DFT results

According to rev-vdW-DF2, CHCCHC* on Al-terminated θ-CuAl2(001) (remark: the surface itself rearranges) has a shortest bond from adsorbate C to surface Al of 1.95 Å, a shortest bond from adsorbate C to surface Cu of 2.06 Å, a longest C-C bond length within the adsorbate of 1.52 Å and a longest C-H bond length within the adsorbate of 1.11 Å.